First-principles data

According to r²SCAN, the (110) surface of Pt4Mo (space group No. 139) (3.9 Å thick) has a mean distance to the closest neighbouring atom of 2.633 angstrom, a slab thickness between the outermost nuclei of 1.882 angstrom and a minimum nearest-neighbour distance of 2.526 angstrom. At the r²SCAN level, the (110) surface of SnZn2Mg3 (space group No. 123) (4.7 Å thick) shows a mean distance to the closest neighbouring atom of 2.785 angstrom, a slab thickness between the outermost nuclei of 3.462 angstrom and a minimum nearest-neighbour distance of 2.649 angstrom. At the r²SCAN level, the (110) surface of AlWNbTi (space group No. 216) (11.2 Å thick) shows a mean distance to the closest neighbouring atom of 2.713 angstrom, a slab thickness between the outermost nuclei of 9.126 angstrom and a minimum nearest-neighbour distance of 2.625 angstrom. At the GGA-PBEsol level, a film, in (010) orientation, of Zn5Co6Hf (approximately 12 Å thick, {110} in cubic notation, with mercury replacing the outermost zinc) shows a mean distance to the closest neighbouring atom of 2.463 angstrom, a thickness excluding van der Waals radii of 12.37 angstrom and a first-neighbor distance from a substitutional site to the film's host atoms of 2.660 angstrom. According to r²SCAN, the (11-20) surface of VCo2NiSi5 (space group P3m1) (5.6 Å film) has a mean distance to the closest neighbouring atom of 2.268 angstrom, a slab thickness between the outermost nuclei of 3.955 angstrom and a minimum nearest-neighbour distance of 2.242 angstrom. According to r²SCAN, the (100) surface of dititanium carbide (space group No. 62) (19.8 Å thick) has a mean distance to the closest neighbouring atom of 2.099 angstrom, a slab thickness between the outermost nuclei of 19.16 angstrom and a minimum nearest-neighbour distance of 2.029 angstrom. According to r²SCAN, the (10-10) surface of In3CoSc3Ge2 (space group No. 189) (12.1 Å thick) has a mean distance to the closest neighbouring atom of 2.703 angstrom, a slab thickness between the outermost nuclei of 10.48 angstrom and a minimum nearest-neighbour distance of 2.615 angstrom. According to r²SCAN, the (311) surface of In2Pt (space group No. 225) (9.6 Å thick) has a mean distance to the closest neighbouring atom of 2.710 angstrom, a slab thickness between the outermost nuclei of 8.616 angstrom and a minimum nearest-neighbour distance of 2.656 angstrom.